Compound	Case	Theory	Remark	Result
2,2,6,6-tetramethyl-3,5-heptanedione (enol) adsorbed on W(110), with half a layer of O in threefold hollows (2×1)	non-dissociative adsorption, θ = 0.59 nm⁻²	rev-vdW-DF2	not checked against measurements	binding energy to the surface (negative if bound) -0.95 eV
HNMe2 adsorbed on TiN(111), with a full layer of O in the places of the next N, and H on one O in three	non-dissociative adsorption, θ = 1.08 nm⁻²	vdW-DF2	not checked against measurements; an idealized termination; at best metastable, as a reacted form is lower in r2SCAN+rVV10	binding energy to the surface (negative if bound) -0.82 eV
NF₃ over Mo(110) half covered by a (2×1) O adlayer in threefold hollows	non-dissociative adsorption, θ = 0.89 nm⁻²	r2SCAN+rVV10	not checked against measurements; at best metastable, as a reacted form is lower in r2SCAN+rVV10	binding energy to the surface (negative if bound) -0.32 eV
adsorbed TiCl₄ on the silicon-terminated (111) surface of C54-phase TiSi₂ already bearing 5.9 chlorine adatoms per square nanometer	A = 1.36 nm²	RPBE//rev-vdW-DF2	the same calculation in rev-vdW-DF2 missed its lab check on clean surfaces; the surface itself rearranges; the layer rearranges into a higher form than its reference, and a lower one may exist	ΔE_ads (negative for stable adsorption) 1.49 eV; shift in adsorption energy vs. the clean surface (positive if weaker) 0.82 eV
BMe3 adsorbed on a free monolayer of MoS2	non-dissociative adsorption, θ = 0.72 nm⁻²	HSE06-D3//r2SCAN+rVV10	not checked against measurements	binding energy to the surface (negative if bound) -0.51 eV
octafluorocyclobutane adsorbed on bare α-Al2O3(0001)	non-dissociative adsorption, θ = 0.73 nm⁻²	r2SCAN+rVV10	not checked against measurements	binding energy to the surface (negative if bound) -0.68 eV
Zr(NMe2)4 adsorbed on Si(100)-(2×1), with one OH and one H on each dimer, and every OH on the same side of the row	coverage 0.85 per nm², intact	HSE06-D3//r2SCAN+rVV10	not checked against measurements; at best metastable, as a reacted form is lower in r2SCAN+rVV10	binding energy to the surface (negative if bound) -1.32 eV
HF adsorbed on fluorinated β-Ga2O3(010), with 2.9 terminal F and 8.7 bridging F per nm²	coverage 0.73 per nm², intact	ωB97M-V//r2SCAN+rVV10	not checked against measurements; the surface is metastable, as it has a lower form	binding energy to the surface (negative if bound) -1.22 eV
C₆H₆ on Ru(0001)	-	RPBE//rev-vdW-DF2	the same calculation in rev-vdW-DF2 missed its lab check	ΔE_ads (negative for stable adsorption) -0.64 eV; formation energy ΔEf with respect to gaseous CH₄ and H₂ 6.36 eV
atomic Cl surface species on the Si-terminated (110) face of Mo₅Si₃	-	optB88-vdW//rev-vdW-DF2	the same calculation in rev-vdW-DF2 missed its lab check	ΔE_ads (negative for stable adsorption) -3.87 eV; formation energy ΔEf with respect to gaseous HCl and H₂ -1.67 eV
Zn adatom on Rh(111)	-	RPBE//rev-vdW-DF2	the same calculation in rev-vdW-DF2 missed its lab check	ΔE_ads (negative for stable adsorption) -1.21 eV; ΔEf (reference: Zn(s)) -0.48 eV
AlH₃ on Ir(111)	-	rev-vdW-DF2	this method missed its lab check; a bond is so stretched that an adsorbate may be little more than its pieces	ΔE_ads (negative for stable adsorption) -4.26 eV; ΔEf vs. Al(s) and H₂(g) -2.88 eV
HfCl4 adsorbed on hydroxylated monoclinic HfO2(001), with 7.6 bridging OH per nm²	coverage 0.95 per nm², intact	ωB97M-V//r2SCAN+rVV10	not checked against measurements; partly dissociated, with a bond stretched by over 18%	binding energy to the surface (negative if bound) -3.08 eV
CHF₃(ads) on bare cubic-phase TaN(100), distorted	non-dissociative adsorption, θ = 0.65 nm⁻²	r2SCAN+rVV10	this method missed its lab check; the thin slab distorts; the surface is metastable, as it has a lower form	binding energy to the surface (negative if bound) -0.45 eV
SiH2 adsorbed on α-cristobalite SiO2(101) with 2.4 OSiMe3 and 2.4 OH per nm²	coverage 0.61 per nm², intact	RPBE-D3//r2SCAN+rVV10	not checked against measurements; distant slab atoms move, so it may depend on the cell's size; one of several forms of this termination; at best metastable, as a reacted form is lower in r2SCAN+rVV10	binding energy to the surface (negative if bound) -0.83 eV
SiCl₃N(CH₃)₂ adsorbed on the Si-terminated TaSi₂(101̄2) surface	-	optB88-vdW//rev-vdW-DF2	the same calculation in rev-vdW-DF2 missed its lab check	ΔE_ads (negative for stable adsorption) -0.85 eV; formation energy referenced to gas-phase CH₄, NH₃, SiH₄, HCl and H₂ -2.06 eV
CuCl adsorbed on Al-terminated θ-CuAl2(001) precovered with 2.7 Al per nm²	A = 1.46 nm²	optB88-vdW//rev-vdW-DF2	the same calculation in rev-vdW-DF2 missed its lab check on clean surfaces; the surface itself rearranges; an adsorbed state may be short-lived	ΔE_ads (negative for stable adsorption) -3.86 eV
AlCpCl2 adsorbed on Al/Ni-terminated NiAl(110)	-	RPBE//rev-vdW-DF2	the same calculation in rev-vdW-DF2 missed its lab check	ΔE_ads (negative for stable adsorption) -0.31 eV; ΔEf [Al(s), CH₄(g), HCl(g), H₂(g) reference] 4.12 eV
CH₂CHCHO on Cu(111)	-	rev-vdW-DF2	this method missed its lab check	ΔE_ads (negative for stable adsorption) -0.82 eV; ΔEf (vs. CH₄(g), H₂O(g), H₂(g)) 3.77 eV
adsorbed SiH₃N(C(CH₃)(NCH₃))(CH₃) on the Ni/Si-terminated (111) surface of NiSi	-	RPBE//rev-vdW-DF2	the same calculation in rev-vdW-DF2 missed its lab check; some starts fell apart, so it may be short-lived	ΔE_ads (negative for stable adsorption) -0.43 eV; formation energy referenced to gas-phase CH₄, NH₃, SiH₄ and H₂ 4.84 eV
SiH2(NHtBu)2 adsorbed on β-Si3N4(0001) with 6.0 F and 6.0 NH per nm²	non-dissociative adsorption, θ = 0.67 nm⁻²	HSE06-D3//r2SCAN+rVV10	not checked against measurements	binding energy to the surface (negative if bound) -0.79 eV
SiClF₃ on Si-terminated hexagonal MoSi₂(101̄1)	-	r2SCAN+rVV10//rev-vdW-DF2	the same calculation in rev-vdW-DF2 missed its lab check	ΔE_ads (negative for stable adsorption) -0.31 eV; formation energy referenced to gas-phase HF, SiH₄, HCl and H₂ -5.28 eV
Ti(NMe2)4 adsorbed on hydroxylated hexagonal La2O3(0001), with 10.0 OH per nm²	coverage 0.83 per nm², intact	ωB97M-V//r2SCAN+rVV10	not checked against measurements; one of several forms of this termination; the surface is metastable, as it has a lower form	binding energy to the surface (negative if bound) -1.22 eV
CH₃CH(CH₃)CH₃ on Si-terminated tetragonal WSi₂(112)	-	rev-vdW-DF2	this method missed its lab check	ΔE_ads (negative for stable adsorption) -0.41 eV; formation energy ΔEf with respect to gaseous CH₄ and H₂ 1.49 eV